methylated a-SiO2 (SiOCH model) with 2.8 Si-CH3 and 1.4 OH per nm², reaction O-H* + Hf(MeCp)2Me2 → O-Hf(MeCp)2Me* + CH4 (Hf(MeCp)2Me2 = dimethylbis(methylcyclopentadienyl)hafnium), 1.45 nm² surface unit cell / HSE06-D3(BJ)//r2SCAN+rVV10 (remark: r2SCAN+rVV10 missed its lab check on barriers; one patch of a glass that a learned potential made; the slab may have a lower form) / activation barrier (from the adsorbed state): 0.49 eV / transition-state energy (relative to the separated reactants): -0.46 eV
2×1-reconstructed Si(100) with both atoms of each dimer terminated by one H apiece, reaction Mo(MeCp)(CO)2(NO) → Mo(MeCp)(CO)(NO)* + CO (Mo(MeCp)(CO)2(NO) = dicarbonyl(methylcyclopentadienyl)(nitrosyl)molybdenum), 1.18 nm² surface unit cell / ωB97M-V//r2SCAN+rVV10 (remark: r2SCAN+rVV10 missed its lab check on barriers) / activation barrier (from the adsorbed state): 1.53 eV / transition-state energy (relative to the separated reactants): 0.82 eV